DFT results

formula	space group	case	functional	remark	bond length H-Pd (at the defect, 64-site cell, one k-point) [Å]
diamond cubic Si	Fd-3m	Pd on Si's site next to interstitial H, charge -1, C1 but nearly Cs symmetry	RPBE at r2SCAN's lattice	the structure may be metastable in r2SCAN; the ground state's spin is unsure	1.632